MnFePt2Ni12 (space group P4/mmm), neutral Ni-on-Pt antisite (site 2 of 2), 32-atom cell by DFT (r2SCAN) (remark: doubtful: the average over energy may be far from the value at the Fermi level itself, and can even change the other way) → spin polarization ratio near the Fermi energy -65.59 %
GdCuGa₃ (space group No. 107), (100) face, film 4.1 angstroms in thickness by DFT (PBEsol) → spin polarization ratio near the Fermi energy -24.61 %, highest spin magnetic moment among all atomic sites 6.986 μ_B
Fe₅Co (space group No. 164), zinc-on-iron substitution (site 2 of 5), doped with 2.5% zinc by DFT (r2SCAN) → spin polarization ratio near the Fermi energy -73.85 %, M_tot per cell 122.8 μ_B, highest spin magnetic moment among all atomic sites 2.900 μ_B
SrMoF₆ (space group No. 148), indium-on-molybdenum substitution, 1 in every 4 substituted by DFT (r2SCAN) → spin polarization ratio near the Fermi energy 100 %, M_tot per cell 5 μ_B, highest spin magnetic moment among all atomic sites 1.047 μ_B
GeTiTe₃ (space group No. 148) by rMS-RPBEl (remark: doubtful) → spin polarization ratio near the Fermi energy 67.15 %
double perovskite Ba₂EuNbO₆ (space group No. 87) by DFT (r2SCAN) → spin polarization ratio near the Fermi energy 99.99 %
Fr2CuF6 (space group Fm-3m), O substituting for F, 1 in 24 by DFT (r2SCAN) (remark: doubtful) → spin polarization ratio near the Fermi energy 97.51 %, M_tot per cell 3 μ_B, highest spin magnetic moment among all atomic sites 1.074 μ_B
Fe₂Ga₂S₅ (space group No. 194), ultrathin sheet, 2-layer by DFT (r2SCAN) (remark: not the ground state) → spin polarization ratio near the Fermi energy -99.41 %, highest spin magnetic moment among all atomic sites 3.550 μ_B
CsVS₂ (space group No. 15), (100) face, film 10.2 angstroms in thickness by DFT (PBEsol) (remark: doubtful) → spin polarization ratio near the Fermi energy -50.09 %
CoCu₂ (space group No. 187), (112̄0) face, film 7.4 angstroms in thickness by HSEsol (remark: doubtful) → spin polarization ratio near the Fermi energy -3.30 %
FePtCu (space group No. 44), (100) face, film 5.4 angstroms in thickness by AM05 (remark: doubtful) → spin polarization ratio near the Fermi energy -66.23 %
La₃TiAlS₇ (space group No. 173), bromine-on-sulfur substitution (site 3 of 3), 1 in every 14 substituted by OFR2 (remark: doubtful) → spin polarization ratio near the Fermi energy 34.08 %
VSnS₄ (space group No. 74), (110) face, film 9.8 angstroms in thickness by hybrid DFT (HSE06) (remark: doubtful) → spin polarization ratio near the Fermi energy 3.99 %
HfTiBr₆ (space group No. 162), neutral hydrogen interstitial, supercell size: 24 atoms by r²SCAN+D3(BJ) → spin polarization ratio near the Fermi energy 35.14 %, M_tot per cell 2.903 μ_B, highest spin magnetic moment among all atomic sites 1.414 μ_B
Cu₂Al₅, thin (101)-oriented layer, ≈8 Å thick, Cu → Co substitution at the outermost Cu sites by hybrid DFT (HSE06) → spin polarization ratio near the Fermi energy 4.11 %
Zr₁₂Fe₆Al₁₇Ni (space group No. 5) by DFT (PBEsol) (remark: not the ground state; doubtful: the cells may be in different spin or electronic states, so their differences needn't come from the stated change) → spin polarization ratio near the Fermi energy 0.53 %, highest spin magnetic moment among all atomic sites 0.970 μ_B
CaCo₂Si₂N (space group No. 139), (100) face, film 3.7 angstroms in thickness by r²SCAN+rVV10 (remark: doubtful) → spin polarization ratio near the Fermi energy -17.26 %
elpasolite Cs₂NaErCl₆ by SOGGA → spin polarization ratio near the Fermi energy -99.98 %, highest spin magnetic moment among all atomic sites 2.795 μ_B
EuHg₃ (space group No. 194), (0001) face, film 10.1 angstroms in thickness by DFT (PBEsol) (remark: not the ground state) → spin polarization ratio near the Fermi energy 37.35 %, highest spin magnetic moment among all atomic sites 6.910 μ_B
Sc₂TiSnN (space group No. 123), vanadium-on-scandium substitution, 1 in every 12 substituted by DFT (r2SCAN) → spin polarization ratio near the Fermi energy 4.60 %, highest spin magnetic moment among all atomic sites 1.925 μ_B
DyTl₃ (space group No. 221) by DFT (PBEsol) (remark: doubtful) → spin polarization ratio near the Fermi energy -73.25 %
CoNi₂, thin (001)-oriented layer, approximately 10 Å thick by hybrid DFT (HSE06) (remark: doubtful) → spin polarization ratio near the Fermi energy -43.60 %
Fe5Sn (space group P-3m1), (10-10) surface, 3.5 Å film by DFT (r2SCAN) (remark: doubtful) → spin polarization ratio near the Fermi energy -46.01 %
CoSeBr (space group Pmmn), sheet, 2 layers by r²SCAN+rVV10 (remark: doubtful) → spin polarization ratio near the Fermi energy 35.55 %
Pd2NiAu (space group R-3m), (11-20) surface, 9.6 Å film by DFT (PBEsol) (remark: doubtful) → spin polarization ratio near the Fermi energy -71.01 %
NdTe, thin (001)-oriented layer, ≈10 Å thick, Nd → Mn substitution at the outermost Nd sites by hybrid DFT (HSE06) → spin polarization ratio near the Fermi energy 1.80 %, highest spin magnetic moment among all atomic sites 4.666 μ_B
MnPt₃ (space group No. 194), (0001) face, film 11.2 angstroms in thickness by GAM (remark: doubtful) → spin polarization ratio near the Fermi energy 4.14 %
Zr2VPdN (space group P4/mmm), C substituting for N, 1 in 6 by DFT (r2SCAN) → spin polarization ratio near the Fermi energy -10.53 %
L12 TiPt₃ (space group No. 221), cobalt-on-titanium substitution, 1 in every 8 substituted by LDA (VWN) → spin polarization ratio near the Fermi energy -26.59 %, M_tot per cell 2.924 μ_B, highest spin magnetic moment among all atomic sites 2.071 μ_B
Ni₅Cu₇ (space group No. 25) by vdW-DF2 (remark: doubtful: the run may have ended in a false, metastable or unconverged electronic or spin state) → spin polarization ratio near the Fermi energy -8.39 %, highest spin magnetic moment among all atomic sites 0.207 μ_B
Co₂Te₂ClBr (space group No. 25), ultrathin sheet, 2-layer by rVV10 (remark: doubtful) → spin polarization ratio near the Fermi energy -6.41 %
CaZrMn₄Si₄ (space group No. 123) by DFT-LDA (remark: doubtful: the average over energy may be far from the value at the Fermi level itself, and can even change the other way) → spin polarization ratio near the Fermi energy -7.66 %